Computed values

[rev-vdW-DF2//r²SCAN+rVV10] fluorinated wurtzite ZnO(10-10), with 11.9 F per nm², reaction Zn* + F* + Hdmae(g) → Zn(dmae)* + HF(g) (dmae = 2-dimethylaminoethoxide) at a top Zn atom (originally bonded to 4 F and 1 O), 1.34 nm² cell (remark: not checked against measurements; the surface is metastable, as it has a lower form): reaction energy of the ligand's uptake = -1.00 eV
[RPBE//r²SCAN+rVV10] YF3(010) surface, reaction Y* + F* + HI(g) → YI* + HF(g) at a top Y atom (originally bonded to 8 F), 1.66 nm² cell (remark: not checked against measurements): reaction energy of the ligand's uptake = 0.48 eV
[HSE06-D3(BJ)//r²SCAN+rVV10] HfF4(100) surface, reaction Hf* + F* + Ga(NMe2)3(g) → Hf(NMe2)* + GaF(NMe2)2(g) at a top Hf atom (originally bonded to 6 F), 1.52 nm² cell (remark: not checked against measurements): reaction energy of the ligand's uptake = -0.06 eV
[r²SCAN+rVV10] fluorinated α-Al2O3(0001), with 10.2 F per nm², reaction Al(acac)* + F* + Hacac(g) → Al(acac)2* + HF(g) at a top Al atom (originally bonded to 3 F and 3 O), in a rebuilt form of the surface, 1.37 nm² cell (remark: not checked against measurements; crowded by its periodic images; the starting site has a lower form; the surface has many rebuilt forms, and lower ones may exist): reaction energy of the ligand's uptake = -0.57 eV
[ωB97M-V//r²SCAN+rVV10] β-PbF2 (111) surface, reaction Pb* + F* + CH3OH(g) → Pb(OCH3)* + HF(g) at a top Pb atom (originally bonded to 7 F), 1.35 nm² cell (remark: not checked against measurements): reaction energy of the ligand's uptake = 0.57 eV
[r²SCAN+rVV10] GaF3(01-12) slab at its fivefold-coordinated site, reaction Ga* + F* + Ga(NMe2)3(g) → Ga(NMe2)* + GaF(NMe2)2(g) at a top Ga atom (originally bonded to 5 F), 2.01 nm² cell (remark: not checked against measurements; a state may be metastable; a structure isn't fully relaxed; its electronic state is in doubt): reaction energy of the ligand's uptake = 0.75 eV
[rev-vdW-DF2//r²SCAN+rVV10] clean rutile SnO2(110) surface, reaction Sn(HCOO)3* + HCOOH(g) → Sn(HCOO)4* + H* (on O) at a top Sn atom (originally bonded to 5 O), 1.29 nm² cell (remark: not checked against measurements; a state may be metastable; sensitive to the slab's thickness; the last uptake includes an O atom's return to its site): reaction energy of the ligand's uptake = 0.02 eV
[HSE06-D3(BJ)//r²SCAN+rVV10] F-terminated bixbyite In2O3(111) (3.4 F nm⁻²), reaction InI* + F* + SiI4(g) → InI2* + SiFI3(g) at a top In atom (originally bonded to 3 O and 3 F), 1.78 nm² cell (remark: not checked against measurements; a state may be metastable): reaction energy of the ligand's uptake = -1.13 eV